Simulation summary

r²SCAN gives O-site N adjacent to an O vacancy in MgO (defect charge of +1) (remark: such values missed their lab check, which had only other elements; the frozen core may make Mg's shifts 10 to 20% too large) an initial-state Mg 2p binding-energy shift from the perfect crystal (mean over 2 atoms 1.6 Å from the defect's centre) of 0.11 eV, an initial-state Mg 2p binding-energy shift from the perfect crystal (mean over 2 atoms 2.6 Å from the defect's centre) of -0.19 eV, an initial-state Mg 2p binding-energy shift from the perfect crystal (mean over 2 atoms 2.7 Å from the defect's centre) of 0.75 eV, an initial-state Mg 2p binding-energy shift from the perfect crystal (mean over 2 atoms 3.3 Å from the defect's centre) of -0.01 eV and an initial-state Mg 2p binding-energy shift from the perfect crystal (mean over 2 atoms 3.5 Å from the defect's centre) of 0.76 eV.